DFT results

| Formula | Space group | experiment | Method | Result |
|---|---|---|---|---|
| RbPuTeBr2 | Cmcm | - | r2SCAN+rVV10 shifted to the HSE06 gap | refractive index at 589 nm (along a) 2.14; refractive index at 589 nm (along b) 2.04; refractive index at 589 nm (along c) 2.21 |
| thallium copper nickel fluoride Tl2CuNiF6 | P4/mmm | - | r2SCAN+U shifted to the HSE06 gap | refractive index at 589 nm (across c) 2.07; refractive index at 589 nm (along c) 1.84 |
| cesium lead chloride Cs3Pb2Cl7 | I4/mmm | - | r2SCAN+rVV10 shifted to the HSE06 gap | refractive index at 589 nm (across c) 1.93; refractive index at 589 nm (along c) 1.88 |
| DyCd2SbO6 | R3 | - | r2SCAN shifted to the HSE06 gap | refractive index at 589 nm (across c) 2.03; refractive index at 589 nm (along c) 1.98 |
| BaFe2(SeO3)4 | P2/c | - | r2SCAN+U shifted to the HSE06 gap | refractive index at 589 nm (at 7° from c) 1.92; refractive index at 589 nm (nearly perpendicular to the bc plane) 2.00; refractive index at 589 nm (along b) 2.06 |
| ordered Mg0.5Zn0.5F2 | Pnc2 | Mg0.5Zn0.5F2 (phase not stated): refractive index 1.4 (single crystal, at 589 nm, in the basal plane), refractive index 1.41 (single crystal, at 589 nm, along c) | r2SCAN shifted to the HSE06 gap | refractive index at 589 nm (along a) 1.45; refractive index at 589 nm (along b) 1.44; refractive index at 589 nm (along c) 1.45 |
| sodium copper arsenide Na2CuAs | Cmcm | - | r2SCAN shifted to the HSE06 gap | refractive index at 589 nm (along a) 2.86; refractive index at 589 nm (along b) 3.85; refractive index at 589 nm (along c) 2.21 |
| V2O2F3 | P-1 | - | r2SCAN+U shifted to the HSE06 gap | refractive index at 589 nm (at 18° from c) 2.32; refractive index at 589 nm (at 36° from a) 2.58; refractive index at 589 nm (at 34° from b) 3.05 |
| C4H4BrCu3N6 | P-1 | - | r2SCAN+rVV10 shifted to the HSE06 gap | refractive index at 589 nm (at 37° from a) 1.88; refractive index at 589 nm (at 47° from c) 2.06; refractive index at 589 nm (at 21° from b) 2.11 |
| HoBi2O4I | P4/mmm | - | r2SCAN shifted to the HSE06 gap | refractive index at 589 nm (across c) 2.59; refractive index at 589 nm (along c) 2.48 |
| K2HoWO4(PO4) | Ibca | - | r2SCAN shifted to the HSE06 gap | refractive index at 589 nm (along a) 1.70; refractive index at 589 nm (along b) 1.73; refractive index at 589 nm (along c) 1.71 |
| K2Ga2Sb2O7 | P-3m1 | - | r2SCAN shifted to the HSE06 gap | refractive index at 589 nm (across c) 1.84; refractive index at 589 nm (along c) 1.78 |
| C5H5NICl | P2_1/m | - | r2SCAN+rVV10 shifted to the HSE06 gap | refractive index at 589 nm (along b) 1.78; refractive index at 589 nm (at 32° from c) 1.98; refractive index at 589 nm (at 19° from a) 2.14 |
| BaCaTe2 | P63/mmc | - | r2SCAN+rVV10 shifted to the HSE06 gap | refractive index at 589 nm (across c) 2.55; refractive index at 589 nm (along c) 2.71 |
| actinium zirconium ruthenium oxide AcZrRuO6 | P312 | - | r2SCAN shifted to the HSE06 gap | refractive index at 589 nm (across c) 2.30; refractive index at 589 nm (along c) 2.24 |
| C12H9Br2IN2Zn | P-1 | - | r2SCAN+rVV10 shifted to the HSE06 gap | refractive index at 589 nm (at 17° from a) 1.73; refractive index at 589 nm (at 31° from b) 2.00; refractive index at 589 nm (at 39° from c) 2.65 |
| potassium aluminum tungsten oxide KAlW2O8 | P-3m1 | - | r2SCAN shifted to the HSE06 gap | refractive index at 589 nm (across c) 1.80; refractive index at 589 nm (along c) 1.85 |
| sodium holmium hafnium sulfide Na3Ho3HfS8 | R-3m | - | r2SCAN shifted to the HSE06 gap | refractive index at 589 nm (across c) 2.46; refractive index at 589 nm (along c) 2.25 |
| calcium magnesium oxide CaMgO2 | Pnma | - | r2SCAN shifted to the HSE06 gap | refractive index at 589 nm (along a) 1.81; refractive index at 589 nm (along b) 1.83; refractive index at 589 nm (along c) 1.80 |
| strontium uranium oxide Sr3UO6 | P2_1/c | - | r2SCAN shifted to the HSE06 gap + SOC | refractive index at 589 nm (at 19° from c) 1.91; refractive index at 589 nm (along b) 1.93; refractive index at 589 nm (at 15° from a) 1.94 |
| FeGeOSe | P212121 | - | r2SCAN shifted to the HSE06 gap | refractive index at 589 nm (along a) 3.65; refractive index at 589 nm (along b) 3.41; refractive index at 589 nm (along c) 3.80 |
| thallium plutonium titanium sulfide Tl3Pu3TiS8 | R-3m | - | r2SCAN+rVV10 shifted to the HSE06 gap | refractive index at 589 nm (across c) 3.34; refractive index at 589 nm (along c) 2.89 |
| K2Al2Sb3 | P21/c | - | r2SCAN+rVV10 shifted to the HSE06 gap | refractive index at 589 nm (along c) 3.12; refractive index at 589 nm (along a) 3.50; refractive index at 589 nm (along b) 3.71 |
| magnesium manganese oxide MgMn2O4 | I4_1/amd | - | r2SCAN+U shifted to the HSE06 gap | refractive index at 589 nm (across c) 2.17; refractive index at 589 nm (along c) 1.88 |